| Crystal | Symmetry | System | Theory | Remark | Result |
|---|---|---|---|---|---|
| HfZrSn2Se8 | C2 | -3% biaxial strain in the (010) plane | PET-MAD-S 1.6+D3(BJ) (machine-learned potential) | - | total energy per atom referenced to zero strain 2.023 meV per atom; average in-plane stress (tensile positive) -0.370 GPa |
| SnSi2O6 | C222 | (001) biaxial strain, ε∥ = +1.6%, ε⊥ = 0 | rigid-ion Morse (force field) | - | total energy per atom referenced to zero strain 5.819 meV per atom; average in-plane stress (tensile positive) 3.385 GPa |
| eta-AuSn4 | Ccce | -0.8% biaxial strain parallel to (010) | GGA-PBE | doubtful | total energy per atom referenced to zero strain 1.120 meV per atom |
| ScGaN2 | R-3m | +1% biaxial strain parallel to (0001) | LDA | - | total energy per atom referenced to zero strain 3.345 meV per atom; average in-plane stress (tensile positive) 5.200 GPa |